Computed values

ScAgIn (P-6m2) / r2SCAN / interband imaginary permittivity ε″ at 0.5 eV 11 / interband imaginary permittivity ε″ at 0.75 eV 7.1 / interband imaginary permittivity ε″ at 1 eV 16 / interband imaginary permittivity ε″ at 1.25 eV 23 / interband imaginary permittivity ε″ at 1.5 eV 36 / interband imaginary permittivity ε″ at 2 eV 15
Ta<sub>3</sub>Ir (Pm-3n) / r2SCAN / σ<sub>abs</sub>/V for a small spherical nanoparticle in water at λ = 400–700 nm 8.6 μm²/μm³ / σ<sub>abs</sub>/V for a small spherical nanoparticle in water at λ = 700–1350 nm 3.4 μm²/μm³
RbAlTi<sub>2</sub>O<sub>6</sub> (C2/c) / r2SCAN / calculated electronic band gap 3.69 eV
NpSeBr9 (P21/m) / r2SCAN+rVV10 / absolute local spin moment on Np including SOC 2.15 Bohr magnetons / spin contribution to the total magnetic moment with SOC 1.91 μB per formula unit
Eu(BH<sub>4</sub>)<sub>2</sub> (europium(II) borohydride) (Fdd2) / r2SCAN / shortest B–H bond length 1.22 Å / shortest Eu–H bond length 2.44 Å
ScGa(BO<sub>3</sub>)<sub>2</sub> (R-3) / r2SCAN / in-plane (ab) electron effective mass 3.1 m₀ / conduction-band effective mass along c 7.7 m₀
Zr<sub>6</sub>NiSn<sub>2</sub>H<sub>10</sub> (P-62c) / r2SCAN / shortest Ni–H bond length 1.67 Å / closest H–H contact distance 2.09 Å / shortest Zr–H bond length 2.09 Å / shortest Sn–H bond length 2.94 Å
CuAg<sub>6</sub>Zn<sub>5</sub> (Immm) / r2SCAN / copper electric field gradient (V<sub>zz</sub>) -0.63 ×10²¹ V/m² / asymmetry parameter η of the Cu EFG tensor 0.04 / absolute value of eQV_zz/h at the copper nucleus 3.33 MHz / frequency of the uppermost Cu NQR line 1.66 MHz
Mn<sub>3</sub>In<sub>2</sub>Br<sub>8</sub> (C2/m) / r2SCAN+U+rVV10 / average electron effective mass 3.50 m₀
C<sub>8</sub>H<sub>14</sub>N<sub>4</sub>O<sub>4</sub>S<sub>2</sub>Zn (C2/c) / r2SCAN+rVV10 / absolute value of eQV_zz/h at the sulfur nucleus 35.9 MHz / frequency of the uppermost S NQR line 18.5 MHz
C<sub>13</sub>H<sub>9</sub>AuCl<sub>3</sub>N (P-1) / r2SCAN+rVV10 / average Bader volume per N atom 11.6 Å3 / average Bader volume per H atom 6.4 Å3 / average Bader volume per Au atom 19.2 Å3 / average Bader volume per C atom 10.6 Å3 / average Bader volume per Cl atom 30.5 Å3
Cs<sub>5</sub>S<sub>3</sub> (I4/m) / HSE06 / calculated electronic band gap 2.42 eV